According to optPBE-vdW, Zr₃Zn₂O(001) in P4₁32 (3.6 Å thick film) (remark: doubtful: it includes the strain energy of another functional's geometry) has a surface energy σ of 1.83 J/m2.
At the PBEsol level, ScMn₂Ga₄(101) in I4/mmm (4.0 Å thick film) shows a surface energy σ of 1.56 J/m2.
According to HISS, the (10-10) surface of Hf4In2BN in P-3m1 (14.4 Å film) (remark: doubtful: it includes the strain energy of another functional's geometry) has a surface energy σ of 2.46 J/m2.
According to BEEF-vdW, ordered Cd₀.₈Zn₀.₂Se₀.₄Te₀.₆(010) in Imm2 (4.4 Å thick film) (remark: doubtful: it includes the strain energy of another functional's geometry) has a surface energy σ of 0.23 J/m2.
At the PBEsol level, the (010) surface of Sr2Bi2O2Se3 in C2/m (4.1 Å film) shows a surface energy σ of 0.44 J/m2.
According to PET-MAD-S 1.6 (machine-learned potential), LaZnAl(100) in Imm2 (4.6 Å thick film) has a surface energy σ of 1.20 J/m2.
At the r2SCAN level, U₃O₈(100) in Cmmm (6.9 Å thick film) shows a surface energy σ of 0.59 J/m2.
At the HSE06 level, SnTiO₃(010) in P2₁/m (3.7 Å thick film) shows a surface energy σ of 0.30 J/m2.
At the HISS level, the (100) surface of YZnNiGe2 in I-4m2 (8.0 Å film) (remark: doubtful: it includes the strain energy of another functional's geometry) shows a surface energy σ of 1.48 J/m2.
According to mBEEF, MgZrPdCu(110) in F4̄3m (13.6 Å thick film) (remark: doubtful: it includes the strain energy of another functional's geometry) has a surface energy σ of 1.39 J/m2.
At the PBEsol+SOC level, the (001) surface of Nb8Fe in Fmmm (6.8 Å film) shows a surface energy σ of 2.53 J/m2.
At the PBEsol level, Sc₂As(101) in P4/nmm (13.9 Å thick film) shows a surface energy σ of 1.70 J/m2.
At the HSE06 level, the (101) surface of Sc3Rh2Al in P4/mmm (12.3 Å film) (remark: doubtful: it includes the strain energy of another functional's geometry) shows a surface energy σ of 1.92 J/m2.
According to MACE-MPA-0 (machine-learned potential), SnO₂(001) in Pnma (5.6 Å thick film) has a surface energy σ of 0.69 J/m2.
According to HSE06, SrPdZnGa₂(100) in I4̄m2 (6.6 Å thick film) (remark: doubtful: it includes the strain energy of another functional's geometry) has a surface energy σ of 0.87 J/m2.
According to MACE-MPA-0 (machine-learned potential), the (100) surface of Sc4IrBi2 in I4/mcm (11.0 Å film) has a surface energy σ of 0.89 J/m2.
At the r²SCAN+SOC level, the (001) surface of Sc2GeTe4 in P-1 (19.2 Å film) (remark: doubtful: it includes the strain energy of another functional's geometry) shows a surface energy σ of 0.85 J/m2.
At the TPSS level, ordered MgS₀.₅Se₀.₅(100) in Pmmn (9.4 Å thick film) (remark: doubtful: it includes the strain energy of another functional's geometry) shows a surface energy σ of 0.91 J/m2.
According to HSE06, MgY₄Zn₂Al(101̄0) in R3̄m (5.9 Å thick film) (remark: doubtful: it includes the strain energy of another functional's geometry) has a surface energy σ of 1.23 J/m2.
According to EAM (force field), Ag₅Cu₂(101) in I4/mmm (11.3 Å thick film) has a surface energy σ of 1.18 J/m2.
According to WC, Si₂C(100) in I4̄m2 (9.7 Å thick film) (remark: doubtful: it includes the strain energy of another functional's geometry) has a surface energy σ of 1.43 J/m2.
At the r2SCAN level, ordered Cd₀.₄Zn₀.₆S₀.₆Se₀.₄(112̄0) in R3m (8.0 Å thick film) shows a surface energy σ of 0.37 J/m2.
At the MACE-MPA-0+D3(BJ) (machine-learned potential) level, Li₄CuNCl₂(100) in Immm (7.2 Å thick film) shows a surface energy σ of 0.96 J/m2.
According to r²SCAN+rVV10, CuPS(010) in Pnma (8.8 Å thick film) has a surface energy σ of 0.70 J/m2.
According to HSE06, the (11-20) surface of IrRhNi2Al4 in R-3m (4.2 Å film) (remark: doubtful: it includes the strain energy of another functional's geometry) has a surface energy σ of 1.85 J/m2.
According to HSE06, NbPt₃Al₂(110) in P4/mmm (8.0 Å thick film) (remark: doubtful: it includes the strain energy of another functional's geometry) has a surface energy σ of 1.88 J/m2.
According to HSE06, MgTi₂Nb(110) in P4/mmm (11.7 Å thick film) (remark: doubtful: it includes the strain energy of another functional's geometry) has a surface energy σ of 1.82 J/m2.
At the LDA level, ordered Ga₀.₅Al₀.₅As(112̄0) in P3̄m1 (11.2 Å thick film) (remark: doubtful: it includes the strain energy of another functional's geometry) shows a surface energy σ of 0.79 J/m2.
At the HSEsol level, LiP(010) in P2₁/c (4.9 Å thick film) (remark: doubtful: it includes the strain energy of another functional's geometry) shows a surface energy σ of 0.70 J/m2.
At the r²SCAN+D3(BJ) level, Sr₂Sn(001) in Pnma (20.0 Å thick film) shows a surface energy σ of 0.68 J/m2.
At the PBEsol level, SrIrCoSi₂(100) in I4̄m2 (4.0 Å thick film) shows a surface energy σ of 1.73 J/m2.
At the LDA level, Bi₂Ge₂O₇(110) in C2/m (17.0 Å thick film) (remark: doubtful: it includes the strain energy of another functional's geometry) shows a surface energy σ of 0.73 J/m2.